[r2SCAN molecular dynamics] clean W(100), one impact of a neutral 15 eV He atom, target at 0 K, bombarded at normal incidence, line of incidence 1.81 and 1.89 Å from two W atoms in the top surface plane, depth zero at the highest host atom, negative on the vacuum side (remark: one trajectory, not a mean): kinetic energy (KE) of the bombarding particle after 0.5 fs = 14.94 eV, kinetic energy (KE) of the bombarding particle after 2.9 fs = 14.81 eV, kinetic energy (KE) of the bombarding particle after 5.4 fs = 14.49 eV, kinetic energy (KE) of the bombarding particle after 7.8 fs = 13.80 eV, kinetic energy (KE) of the bombarding particle after 10.4 fs = 12.26 eV, kinetic energy (KE) of the bombarding particle after 13.2 fs = 10.14 eV
[r2SCAN molecular dynamics] Si(100)-2×1 fully covered by Cl-Si-Si-Cl dimers, one impact of a neutral 35 eV Ar atom, incident along the normal, aimed at a point 0.1 Å from the highest Si atom, on a line that passes 0.75 Å from Cl 1.9 Å above the top and 0.10 Å from Si at the top, slab at 0 K, depths below the host's highest atom, negative above it (remark: one trajectory, not a mean): kinetic energy (KE) of the bombarding particle after 31.4 fs = 9.83 eV, kinetic energy (KE) of the bombarding particle after 41.3 fs = 6.41 eV, kinetic energy (KE) of the bombarding particle after 83.2 fs = 1.11 eV, kinetic energy (KE) of the bombarding particle after 155.2 fs = 0.35 eV, kinetic energy (KE) of the bombarding particle after 215.2 fs = 1.13 eV, kinetic energy (KE) of the bombarding particle after 269 fs = 1.33 eV